DFT (PBEsol) gives substitutional nickel (NiGe) in hexagonal-diamond germanium (1 out of 48) (remark: doubtful) a total spin magnetic moment of the cell of 0.221 μ_B and a largest atomic spin magnetic moment of 0.053 μ_B.
HSE06 hybrid DFT predicts that neutral oxygen in an interstitial position (O(i)) in rhombohedral InAlSe2 in R3m, #160 (supercell of 28 atoms) has a calculated maximum bandgap in the neighbourhood of the Fermi energy of 0.430 eV and a calculated electronic gap between occupied and empty levels of 0.000 eV.
PBEsol+DMFT gives a neutral N vacancy (5-fold site) in Ca2VN3 in Cmc21 (36-atom cell) a largest long-lived d-shell local moment in the paramagnetic state of 0.707 μ_B and a maximum short-time (τ = 0) d-shell moment of 1.711 μ_B.
r2SCAN meta-GGA predicts that the orthorhombic InGa4AsSb4 (100) surface in Imm2, #44 (4.3 Å thick film) has an ionization energy of 5.1 eV.
r2SCAN+D4 gives a neutral In vacancy (site 4 of 6) in In6GaAlN8 in Pm (32-atom cell, from the pure elements) (remark: doubtful: it includes the strain energy of another functional's geometry) an E_form of 6.4 eV.
TASK predicts that Sn2Pt2SSe7 in Cm has a harmonic mean of the directional hole effective masses of 0.490 m0.
DFT-LDA gives the (010) surface of Mg2GeSiO6 in P21/c (10.1 Å film) a CBM depth below vacuum of 3.8 eV.
HSE06 hybrid DFT gives K substituting for La (15-fold site) in LaPtSn2 in P21/m (1 in 8) (remark: doubtful) a ΔE_sub of 2.6 eV.
rev-vdW-DF2 gives a (110)-cut slab of W2PtPd3 (film thickness ~9 Å, plane indexed on the ordered lattice) an E_vac − EF of 5.3 eV.
HSE06 hybrid DFT predicts that a substitutional palladium impurity at the molybdenum site (PdMo) in cubic Mo3Ir in Pm-3n, #223 (1 out of 24) (remark: doubtful: the cells may differ in a second way, such as a distortion that only some of them made, so their differences needn't come from the stated change) has a density of states within about 0.4 eV of the Fermi energy of 0.663 states/eV per atom.
DFT (PBEsol) predicts that the tetragonal ScFeSi (100) surface in P4/nmm, #129 (5.8 Å thick film) has an E_vac − EF of 4.1 eV.
DFT (PBEsol) predicts that the (010) surface of Ti5TaCo6 in Cmmm (12.5 Å film) has a surface energy per unit area of 2.0 J/m².
r2SCAN meta-GGA gives the monoclinic Ta2PtPd4 (100) surface in C2/m, #12 (8.9 Å thick film) a calculated band gap Eg of 0.0 eV.
SOGGA11 predicts that a substitutional lutetium impurity at the lanthanum site (LuLa) (next to 12 La) in cubic La7Zr in Fm-3m, #225 (1 out of 28) (remark: doubtful: it includes the strain energy of another functional's geometry) has a ΔE_sub of -0.6 eV.
DFT (PBEsol) gives orthorhombic Sn2Ge6Se6TeS in Imm2, #44 a V/N of 23 Å3/atom.
In the lab, TlSbS2 (P-1) shows a band gap of 1.54 eV (300 K, indirect, electroabsorption). N12 predicts that weissbergite (TlSbS2) in P-1 has a calculated maximum bandgap in the neighbourhood of the Fermi energy of 1.201 eV and a calculated electronic gap between occupied and empty levels of 1.201 eV.
r2SCAN+rVV10 gives TaNb2WCo8 in P3m1 a density of states within about 0.4 eV of the Fermi energy of 1.392 states/eV per atom.
HSE06 hybrid DFT predicts that the (001) surface of LaBiO4 in C2/c (6.2 Å film) has a calculated band gap Eg of 2.4 eV.
MACE-MPA-0 (machine-learned potential) gives the tetragonal Co2PdNi2 (110) surface in I4/mmm, #139 (7.2 Å thick film) a surface energy per unit area of 2.0 J/m².
DFT (PBEsol) predicts that the monoclinic NbRh (001) surface in P2_1/m, #11 (9.7 Å thick film) has a density of states within about 0.2 eV of the Fermi energy of 0.848 states/eV per atom.
PET-OMat-S (machine-learned potential) gives the hexagonal Ru2Co (11-20) surface in P-6m2, #187 (7.9 Å thick film) a surface energy per unit area of 2.9 J/m².
PET-MAD-S 1.6 (machine-learned potential) predicts that the orthorhombic RbAu2PSe4 (001) surface in I222, #23 (13.1 Å thick film) has a surface energy per unit area of 0.2 J/m².
HSEsol gives a (101) film of GdCo2B2 (about 10 Å thick, with Ir for the outermost Co) a calculated band gap Eg of 0.0 eV.
r2SCAN+SOC predicts that the (010) surface of Ti3AuAl2 in Cmmm (17.6 Å film) has an E_vac − EF of 4.2 eV.